According to DFT (r2SCAN), CdSnS₂ (space group No. 12) has a mean Cd-site bond distance (CN = 6) of 2.778 Å.
At the r2SCAN+rVV10 level, CdAu2F8 (space group C2/m) shows a mean Cd-site bond distance (CN = 6) of 2.229 Å.
At the DFT (r2SCAN) level, Cd₃Sn₂Te₅ (space group No. 12) shows a mean Cd-site bond distance (CN = 6) of 3.074 Å.
According to DFT (PBEsol), Cd₂Sn₂S₃Se (space group No. 8) has a mean Cd-site bond distance (CN = 6) of 2.779 Å.